Simulation summary

With DFT-r2SCAN, we obtain for a neutral vacant Cu site in Ba$_3$RuCu$_2$O$_9$ [P$\bar{3}$m1] (30-site supercell) (remark: doubtful: the cells may be in different spin or electronic states, so their differences needn't come from the stated change) a spin polarisation near the Fermi level of 60.57 % and a net spin moment of the cell of 2.934 μB.

With DFT-PBEsol, we obtain for a film with its surfaces parallel to the (101) planes of CoAu$_5$ (~11 Å thick ({331} of the parent cubic lattice), outermost Au replaced by Zn) a net moment of 0.3 μB/atom.

Calculations on Ge substituting for Si (site 2 of 4) in Pd3NiSi4 [Pm] (1 in 16) with MACE-MPA-0 (machine-learned potential) yield a substitution energy of 0.3 eV.

With evGW0@r2SCAN, we obtain for LaBiO$_2$IBr [Imm2] a reflectance at 589 nm of 15.21 %, a refractive index at 589 nm of 2.279, an extinction coefficient at 589 nm of 0.000, a refractive index at 193 nm of 2.876 and an extinction coefficient at 193 nm of 1.401.

With DFT (LDA), we obtain for S substituting for O (site 2 of 4) in SrBi2O4 [C2/m] (12.5% S) a calculated widest gap near the Fermi level of 2.193 eV and a calculated gap between filled and empty levels of 2.193 eV.

With PET-MAD-S 1.6 (machine-learned potential), we obtain for a neutral vacant Sn site (site 2 of 2) in In$_{12}$GaSn$_3$ [P4/mmm] (32-atom simulation cell, with respect to the elemental phases) a defect formation energy of -0.1 eV.

Calculations on Sb$_2$STe$_2$ [Cm] with rev-vdW-DF2 yield a lattice constant a of 7.238 Å, a lattice constant b of 4.184 Å and a lattice constant c of 19.66 Å.

With DFT-r2SCAN, we obtain for the CoNi$_3$(11$\bar{2}$0) surface [P$\bar{6}$m2] (slab thickness = 4.9 Å) (remark: doubtful: it includes the strain energy of another functional's geometry) a surface energy of 2.5 J/m2.

With DFT (LDA), we obtain for Ta on the Ge site in cristobalite-like GeSe$_2$ [I$\bar{4}$2d] (1 out of 10) (remark: doubtful: the moment doesn't fit the electron count, so bands are partly filled on this k-mesh) a net spin moment of the cell of 0.681 μB and a largest spin moment on one atom of 0.245 μB.

With PBEsol+D3(BJ), we obtain for a neutral vacant As site (4-fold site) in Al$_3$B$_3$P$_4$As$_2$ [P3m1] (48-atom simulation cell, with respect to the elemental phases) (remark: doubtful: it includes the strain energy of another functional's geometry) a defect formation energy of 1.8 eV.

With DFT (LDA), we obtain for the SrPtIn(0 0 1) surface [P2$_1$3] (slab thickness = 10.5 Å) (remark: doubtful: it includes the strain energy of another functional's geometry) a surface energy of 0.9 J/m2.

With DFT-r2SCAN, we obtain for HfZr2Tl6Ga3 [Fmmm] a volume of 22 Å³/atom.

With DFT-r2SCAN, we obtain for H substituting for O (next to 2 Cu) in Ba2CuO3 [Immm] (1 in 15) a density of states within about 0.4 eV of the Fermi level of 0.148 states/eV per atom.

With vdW-DF3-opt1, we obtain for the (110) surface of Ti4AgAl5 [P4/mmm] (6.0 Å film) a density of states within about 0.2 eV of the Fermi level of 1.083 states/eV per atom.

Calculations on MgIr$_8$ [I4/mmm] with HSEsol yield a density of states within about 0.2 eV of the Fermi level of 0.657 states/eV per atom.

Calculations on Ge$_2$SeO$_3$ [P2$_1$] with DFT-r2SCAN yield an energy of mixing from GeO2 and GeSe2 in the P41212 structure of 49.07 meV/atom.

With SOGGA11, we obtain for C on the P site in Cs$_2$PtP$_2$ [C2/c] (1 out of 12) a net spin moment of the cell of 1 μB and a largest spin moment on one atom of 0.188 μB.

Calculations on In$_5$GaP$_4$As$_2$ [P$\bar{4}$m2] with DFT-HSE06 yield a calculated widest gap near the Fermi level of 1.045 eV and a calculated gap between filled and empty levels of 1.045 eV.

With mTASK, we obtain for Sn substituting for Si in Ti2CSi [P63/mmc] (1 in 8) a density of states within about 0.4 eV of the Fermi level of 0.337 states/eV per atom.

With DFT-HSE06, we obtain for Mn3Fe [P63/mmc] a density of states within about 0.2 eV of the Fermi level of 0.872 states/eV per atom.

With DFT-r2SCAN, we obtain for Bi on the Sb site in famatinite-type Cu$_3$SbSe$_4$ (1 out of 4) a lattice constant a of 5.674 Å, a lattice constant c of 11.35 Å, a mean distance from the doped site to its 4 nearest neighbours of 2.741 Å and a change in volume per atom of 0.846 %.

With DFT-HSE06, we obtain for the Sr$_2$PdAg(1 1 0) surface [P4/mmm] (slab thickness = 7.9 Å) (remark: doubtful) a density of states within about 0.2 eV of the Fermi level of 0.389 states/eV per atom.

Calculations on the (101) surface of Zr5Ga3 [I4/mcm] (11.9 Å film) with N12 (remark: doubtful: it includes the strain energy of another functional's geometry) yield a surface energy of 1.9 J/m2.

Calculations on Sb substituting for Pb (site 5 of 5) in Pb5Sn2Se2Te5 [Cm] (1 in 15) with DFT-r2SCAN yield a substitution energy of 1.7 eV.

Calculations on neutral antisite Se on the S sublattice in SnSSe [C2] (36-atom simulation cell, with respect to the elemental phases) with PET-OMAD-S+D3(BJ) (machine-learned potential) (remark: doubtful: it relaxed to a cell whose proportions differ from the given one's by over 8%) yield a defect formation energy of 0.3 eV.

With DFT-PBEsol, we obtain for N on the O site (site 6 of 6) in Sr$_4$Hf$_3$ZrO$_{12}$ [P$\bar{1}$] (1 out of 24) a net spin moment of the cell of 1 μB and a largest spin moment on one atom of 0.620 μB.

Calculations on Cd on the Ag site (site 4 of 4) in Sr$_2$Ag$_5$Al$_3$ [C222] (1 out of 15) with DFT (LDA) yield a density of states within about 0.4 eV of the Fermi level of 0.379 states/eV per atom.

Calculations on the Ge$_3$C(0 1 0) surface [Imm2] (slab thickness = 11.8 Å) with DFT-HSE06 (remark: doubtful) yield a density of states within about 0.2 eV of the Fermi level of 0.282 states/eV per atom.

With BEEF-vdW, we obtain for the Bi$_3$Te$_2$Se$_2$(1 1 0) surface [C2/m] (slab thickness = 12.5 Å) (remark: doubtful: it includes the strain energy of another functional's geometry) a surface energy of 0.3 J/m2.

Calculations on the TiV$_5$W$_6$(0 0 1) surface [Immm] (slab thickness = 13.0 Å) with DFT-r2SCAN yield a work function of 4.9 eV.

With DFT-PBEsol, we obtain for the (110) surface of FePd2Cu [P4/mmm] (7.7 Å film) a net moment of 0.9 μB/atom.

Calculations on Ba3NF3 [P21/m] with DFT-PBEsol yield an energy of formation of -2.7 eV/atom.